First-principles data

PBEsol predicts that a neutral H_{i} center in Ba5Pd2Sn (space group Fmmm) (32-atom cell, from the pure elements) (remark: doubtful) has a defect formation energy of -0.7 eV.

PBEsol predicts that a neutral Va_{Au} center in Ca2AuO2Br (space group R-3m) (24-atom cell, from the pure elements) has a defect formation energy of 2.1 eV.

r2SCAN gives a neutral Se_{Cd} center (site 3 of 3) in Cd5S4Se (space group R-3m) (30-atom cell, from the pure elements) a defect formation energy of 2.5 eV.

vdW-DF2 gives a neutral P_{Al} center (next to 4 P) in InAl3P2As2 (space group P3m1) (32-atom cell, from the pure elements) a defect formation energy of 3.0 eV.

PBEsol gives a neutral Va_{S} center (site 1 of 2) in Sc4AsS3 (space group I4/mmm) (32-atom cell, from the pure elements) a defect formation energy of 4.2 eV.

WC gives a neutral Va_{W} center (next to 6 N) in TaW2CN2 (space group P3m1) (24-atom cell, from the pure elements) (remark: doubtful: it includes the strain energy of another functional's geometry) a defect formation energy of 0.7 eV.

PET-MAD-S 1.6 (machine-learned potential) predicts that a neutral Mg vacancy in MgZn3SSe3 (space group Cm) (32-atom cell, from the pure elements) has a defect formation energy of 5.2 eV.

OFR2 predicts that a neutral Va_{Ge} center (site 1 of 4) in SnGe4S4Se (space group Cm) (30-atom cell, from the pure elements) (remark: doubtful: it includes the strain energy of another functional's geometry) has a defect formation energy of 0.0 eV.

PBEsol gives a neutral Va_{Zr} center in ZrPdSi (space group Pnma) (24-atom cell, from the pure elements) a defect formation energy of 4.4 eV.

r2SCAN predicts that a neutral Bi_{i} center in CsMg4SbBi2 (space group P4/mmm) (32-atom cell, from the pure elements) (remark: doubtful) has a defect formation energy of 2.2 eV.

PBEsol gives a neutral N_{i} center in La9In3C2 (space group P-3m1) (28-atom cell, from the pure elements) a defect formation energy of -2.9 eV.

MS2 predicts that a neutral Va_{Pb} center (site 2 of 2) in Pb4GeTe5 (space group C2/m) (30-atom cell, from the pure elements) has a defect formation energy of 1.7 eV.